First-principles data

Crystal, Symmetry, Case, Theory, Remark, Result
gaseous MgCp(SiMe3), -, name: (cyclopentadienyl)(trimethylsilyl)magnesium, ωB97M-V without VV10//ωB97X-D3(BJ), -, dipole moment μ 0.76 D
CdTe, "F-43m, cubic", "substitutional Al on the Cd site at a perfect screw dislocation, Burgers vector 1/2⟨110⟩, line along ⟨110⟩, core structure: shuffle set, in the middle of a six-membered ring, one defect per 18.5 Å of line", HSE06 on r2SCAN geometries, the same calculation in r2SCAN missed its lab check in Si, binding energy to the dislocation in charge state +1 (positive = attractive) 0.09 eV
amorphous HfO2 with 6.7 OH per nm², -, "band of the O-H stretch of OH bonded to two Hf (one mode per cell) at the reacting site before the step O-H* + SiMe3(NMe2) → O-SiMe3* + HNMe2, 1.2 nm² cell", rev-vdW-DF2, "not checked against measurements; one small patch, and a learned potential made the glass", infrared intensity per cell for polarization perpendicular to the surface 43 km/mol
amorphous ternary oxide containing gallium and zinc in a mole ratio of 2 to 1, -, "H atom (neighbours Ga at 1.61 Å (which has 2 O), Zn at 1.69 Å (3 O); nearest O at 2.41 and 2.44 Å) at an O vacancy with one H 2.2 Å away (charge -1; as H on metal; the missing O was bonded to 2 Ga and 1 Zn; the metals nearest to the vacant site are Ga at 1.2 Å, Zn at 1.9 Å, Ga at 2.4 Å, Ga at 2.7 Å and Zn at 3.1 Å)", LAK on r2SCAN geometries, "such values missed their lab check, which had only other elements; a learned potential made the glass; metals trap two of the electrons", nuclear quadrupole coupling constant C_Q of ²H 0.093 MHz; EFG asymmetry parameter η 0.31
SiH2Cl2 on GaN(0001) where there are three F to every four outermost Ga atoms, -, "coverage 0.95 per nm², reacted: split into SiH2Cl (on F and Ga) and Cl (on Ga), 1 Si-Cl bond opened", HSE06-D3//r2SCAN+rVV10, not checked against measurements; the slab has an unscreened polarization field; other products may be lower, reactive adsorption energy E_ads vs. gas-phase adsorbate (more negative = stronger binding) -1.96 eV
"SiH3(NMe2) adsorbed on bare WC(0001), ending in W", -, "coverage 1.14 per nm², intact", rev-vdW-DF2, -, d_min(Si_ads-W_surf) 2.55 angstrom
(110)-oriented Si surface capped with H atoms, -, "neutral Ga atom on Si's site, periodic cell with a 1.25 nm² cross section", HSE06-D3(BJ)//r2SCAN+rVV10, "its electronic state is in doubt; its k-points omit Γ, so the gap may be too wide", "theoretical gap of the thin slab with its surface states (with Ga in the third atomic layer) 0.12 eV; highest occupied level of the slab (with Ga in the third atomic layer, relative to vacuum) -5.29 eV; lowest unoccupied level of the slab (with Ga in the third atomic layer, relative to vacuum) -5.17 eV; theoretical gap of the thin slab with its surface states (with Ga in the fourth atomic layer) 0.12 eV; highest occupied level of the slab (with Ga in the fourth atomic layer, relative to vacuum) -5.20 eV; lowest unoccupied level of the slab (with Ga in the fourth atomic layer, relative to vacuum) -5.08 eV"
Si, "Fd-3m, cubic", "Ca interstitial at the perfect screw dislocation, Burgers vector 1/2⟨110⟩, line along ⟨110⟩, core structure: glide set, reconstructed with a double period, one defect per 15.4 Å of line", HSE06 on r2SCAN geometries, not checked against measurements, "equilibrium charge state q at the dislocation core for EF = E_VBM + Eg/2 1 e; stable q (bulk site, EF − EV = Eg/2) 2 e; Fermi level above the bulk VBM at which the defect at the core changes between charge states +2 and +1 0.49 eV; ε(+2/+1) − E_VBM in the bulk 0.92 eV"
"H2O2/F⁻ oxidation of the Si-Si bond in the silicon cluster model SiH2(OH)-SiH3, in water", -, "3 additional explicit water molecules, 1 M preassociated etchant, stepwise oxidation", DLPNO-CCSD(T)/CBS//B3LYP-D4 plus ωB97M-V/SMD solvation, this method missed its lab check; the change with temperature is unreliable, log10 of the per-bond transition state theory rate in s⁻¹ at 80 °C with 1 M preformed etchant complex 2.9
"Al2Te3 (monolayer, structure type α-In2Se3)", -, "in a form that is polar, but stacked as AbBaC, on its own relaxed lattice", LDA, "not checked against measurements; the gap closes away from the polar form, so it's sensitive to the k-mesh", energy relative to the polar form 7.10 meV per 5-atom cell
chlorine substituting for oxygen in amorphous InGaZnO4 generated with a cooling rate of 270 K/ps, -, at an O position whose bonds measured 1.82 and 1.84 Å to Ga and 2.31 Å to In before the defect was introduced, HSE06 (relaxed in HSE06), a learned potential made the glass; not checked against measurements; one site in one model; one of its charges may have a lower form; may include the glass's own relaxation; includes a lasting rearrangement of the glass, (1−/1+) level's depth below the conduction band minimum -0.26 eV
clean GaSb(110) surface, -, "reaction Zn(C2H5)2(g) → ZnC2H5* + C2H5* (dissociative adsorption; ZnC2H5 goes to the Sb atom and C2H5 to the Ga atom) at two bonded surface atoms (bare Ga and bare Sb), 1.58 nm² slab cell", HSE06-D3(BJ)//r2SCAN+rVV10, not checked against measurements, "precursor-state adsorption energy before reaction (negative = bound) -1.03 eV; reaction energy ΔE, separated reactants → product -1.63 eV"
one hydrogen atom introduced into the amorphous Ta50C25N25 structure, -, "in one cell, at the highest saddle of the easiest endless path, with nearby atoms Ta 1.76, Ta 1.80, Ta 1.81, N 1.97 Å away, without zero-point energy", RPBE on rescaled r2SCAN geometries, not checked against measurements; the chain of hops may not join up in DFT; for H in metallic glasses such barriers are mostly above the measured ones; a learned potential made the glass, Ea for permeation from H2(g) per atom 1.19 eV; activation barrier for diffusion 1.33 eV
Mo(110) surface with a 1/2 ML (2×1) oxygen overlayer in threefold sites, -, "C atom (in C12H10Co2O6; bonded to H, C and 2 Co) of reacted dicobalt hexacarbonyl tert-butylacetylene (rearranged), coverage = 0.55/nm2", PBEsol ΔSCF on r2SCAN+rVV10 geometries, "its lab check passed, but had no case like this; other products may be lower", "C 1s BE (vs. EF, one-point calibration to experiment) 284.24 eV"
α-Ga2O3, -, "Ar_{i}, chemical potentials referenced to the elemental phases", rev-vdW-DF2 with HSE06 band edges, a lower state may be missing; not checked against measurements, defect formation energy E^f for a mid-gap Fermi level 9.05 eV; most stable charge state with the Fermi level at midgap 0.00 e
gaseous SiEt(NMe2)2, -, name: bis(dimethylamido)(ethyl)silicon, G0W0@ωB97X-D3(BJ)//ωB97X-D3(BJ), not checked against measurements, "ionisation energy of occupied level 1, counted from the highest, degenerate levels grouped 6.7 eV; ionisation energy of occupied level 2, counted from the highest, degenerate levels grouped 8.3 eV; ionisation energy of occupied level 3, counted from the highest, degenerate levels grouped 8.5 eV; ionisation energy of occupied level 4, counted from the highest, degenerate levels grouped 8.8 eV; ionisation energy of occupied level 5, counted from the highest, degenerate levels grouped 9.5 eV; ionisation energy of occupied level 6, counted from the highest, degenerate levels grouped 10.8 eV"
reactant complex (RC) of the protolysis RuF5(g) + CH3CH2OH(g) → Ru(CH3CH2O)F4(g) + HF(g), -, quartet electronic state, ωB97X-D3(BJ), -, d(H–F) for the bond formed by the reaction 2.51 angstrom; Mayer bond order (MBO) of the H–F bond created during the reaction 0.00
α-Al2O3, R-3c, "Hf on Al's site next to a vacancy of Al, charge -1, spin 1/2, about C1 symmetry, nucleus: Al with 6 O at 1.88 to 1.94 Å, part of the defect, 3.66 Å from the atom with the most spin", HSE06, the isotropic part lacks core polarization, smallest-magnitude principal value of the ²⁷Al hyperfine tensor 0.39 MHz; principal ²⁷Al hyperfine coupling of second-largest magnitude -0.74 MHz; largest-magnitude principal value of the ²⁷Al hyperfine tensor -0.76 MHz
oxygen vacancy in amorphous In–Ga–Zn–O (In:Ga:Zn = 4:1:1), -, "174-atom cell, configuration 3", HISS, a learned potential made the glass; not checked against measurements, "migration energy for long-range transport measured from the global-minimum site, charge state +2 1.39 eV"
clean Ir(111), -, "band of the symmetric C-H stretch of CH2 bonded to C and Ir (mixed with the antisymmetric C-H stretch of CH3 bonded to C; one mode per cell) at the reacting site before the step Et* + H* → C2H6 (earlier: C2H6 dissociates at a bond to H), lateral cell size 1.0 nm²", r2SCAN+rVV10, such values missed their lab check in r2SCAN+rVV10, harmonic frequency 3010 cm-1; Morse-estimated fundamental ν01 2873 cm-1; harmonic wavenumber after deuteration (H → D) 2188 cm-1
reaction SiCl4* → SiCl3* + Cl* on Si-terminated IrSi(011) (axes b < a < c) precovered with 3.8 PF3 per nm², -, simulation cell of 1.57 nm² in the surface plane, RPBE//rev-vdW-DF2, "the reactant is unbound in this method, so this means little", activation energy from the adsorbed reactant 2.39 eV
β-Si3N4(0001) with a mixed termination of 6.0 NH2 nm⁻² and 6.0 NH nm⁻², -, "etch step (*N)2(*NH)SiBr + HF(g) → (*N)2(*NH)SiF + HBr(g) (HF replacing Br), periodic slab with a lateral area of 1.50 nm²", RPBE//r2SCAN+rVV10, r2SCAN+rVV10 missed its lab check on barriers, Ea (from the adsorbed state) 1.34 eV
PtSe2 monolayer on a polar single-layer CuGaP2Se6 substrate, -, "cells: √3×√3 on 1×1, rotation: 30°, strained to fit: polar layer, its dipole: toward PtSe2, its contact side: with Cu", rev-vdW-DF2, not checked against measurements, voltage of the top-side vacuum with respect to the bottom-side vacuum 0.275 V
tin at a Σ3 (112)[1-10] symmetrical tilt grain boundary in face-centered cubic rhodium, -, "Rh-site substitution, solute areal density 2.83 nm⁻²", r2SCAN, -, "d_min(Sn-Rh) 2.63 angstrom; Bader partial charge on the Sn solute 0.89 e; grain boundary expansion relative to the clean boundary, measured along the boundary normal 0.12 angstrom"
"P21/c Hf0.25Zr0.75O2 with 6.25% of the cations replaced by Mg, charge-balanced by O vacancies at 3.12% site concentration", -, "fully relaxed, single Zr23Hf7Mg2O62 SQS", PBEsol, -, "εr^S (static, mean) 19.1; minimum principal value of the static relative permittivity tensor at fixed strain 16.5; median principal value of the static relative permittivity tensor, constant strain 19.9; largest principal static dielectric constant at fixed strain 20.9"
monoclinic ZrO2, -, "(C_{O} + Sc_{Zr}) complex, charge 0, spin 1/2, on the O site with 3 Zr at a mean 2.09 Å, about C1 symmetry, nucleus: O with 4 Zr at 2.12 to 2.30 Å, 2.64 Å from the atom with the most spin", HSE06, this charge is never the stable one, p-projected spin magnetization within the atom's PAW sphere 0.022 electrons
defective BaZrO3 in the perovskite structure with 1 O vacancy and 1 Zr-site Ca per 8 f.u., -, "lowest-energy config. found, stress = 0, SG Pm, pseudocubic a ≤ b ≤ c, single domain, 0 K, const. strain", LDA, "not checked against measurements; the cell is polar, so this may be a frozen ferroelectric's response", differential permittivity along a averaged over fields from −1 to +1 MV/cm 42.6; field-induced polarization along a at 1 MV/cm (stiffer sense) 3.65 μC/cm2; a-axis stored energy density U at 1 MV/cm for the stiffer polarity 1.83 J/cm³; a-axis polarisation induced by a field of 1 MV/cm in the more polarisable sense 3.72 μC/cm2; energy storage density (ESD) at 1 MV/cm in the softer of the ±a directions 1.86 J/cm³
SiH2Cl adsorbed on Si-terminated C54-TiSi2(111) precovered with 1.7 C6H6 per nm², -, 1.82 nm² cell, r2SCAN+rVV10//rev-vdW-DF2, the same calculation in rev-vdW-DF2 missed its lab check on clean surfaces; the clean surface's cell may differ in width, "E_ads − E_ads(clean surface), positive if weaker -0.20 eV"
a free-standing (0001) film of 2 cation layers cut from wurtzite (P63mc) AlN, -, "2×2 cell, with 3 × (OH⁻ added on the positive face and H⁺ added on the negative face) per 33 Å² cell", one-shot HSE06 on r2SCAN+rVV10 orbitals and geometries, not checked against measurements; it may have no barrier to the lower form; only metastable, "specific surface energy (mean of both faces, relative to the crystal and free H2O at 0 K) 0.1 J/m^2; total energy minus the energies of bulk wurtzite (B4, P63mc) and isolated H2O at 0 K 57.6 meV per cation"
Co, "P6_3/mmc, hexagonal", hydrostatic tensile loading, PBEsol, past the first instability in PBEsol, strain energy at 20% mean linear strain 1445.8 meV atom⁻¹
α-cristobalite SiO2(101) with 4.9 Q³ silanols/nm², -, "Ga atom (in C2H4Ga; bonded to 2 C, and to 2 O of the surface) of the adsorbed product of the step O-GaEt2* → O-Ga(CH2CH2)* + C2H6 (earlier: GaEt3 binds at O-H and loses Et as C2H6), coverage = 0.61/nm2", r2SCAN ΔSCF on r2SCAN+rVV10 geometries, not checked against measurements; the product may have lower forms, ΔBE Ga 2p3/2 vs. isolated GaEt3 molecule (Ga bonded to 3 C) 0.38 eV; initial-state part of the Ga 2p3/2 shift (relative to Ga bonded to 3 C in gaseous GaEt3) 0.75 eV; final-state (screening) part of the Ga 2p3/2 shift (relative to Ga bonded to 3 C in gaseous GaEt3) -0.37 eV
SiO2 on (1-100) GaN, -, N atom (bonded to 1 Si at 1.78 Å and 3 Ga at 1.89 to 1.99 Å; 1.9 Å from the defect's centre; 0.9 Å into the GaN from the interface) at a Ga dangling bond (backed by three N) (charge +1; 1.0 Å into the GaN from the interface) in a stack, PBEsol ΔSCF on HSE06 geometries, atoms' shifts narrowly missed their lab check; one small model of the interface, "N 1s CLS vs. the mean BE in the defect-free GaN interior 0.99 eV; initial-state term of the N 1s XPS chemical shift, measured from the mean peak position within the GaN layer of the defect-free model 0.67 eV; core-hole relaxation part of the N 1s chemical shift with respect to the mean line inside the defect-free GaN 0.32 eV"